At the optB88-vdW//rev-vdW-DF2 level, the reaction Ru(Me-amd)2(CO)2* → Ru(Me-amd)2(CO)* + CO* on Ru(10-15) precovered with 11.8 H per nm² (1.69 nm² cell, Me-amd: N,N'-dimethylacetamidinate) (remark: the same calculation in rev-vdW-DF2 missed its lab check on clean surfaces' barriers; any barrier to entering the layer is left out; DFT didn't follow the whole path) shows a transition-state energy referenced to the vapor-phase reactant of -3.42 eV.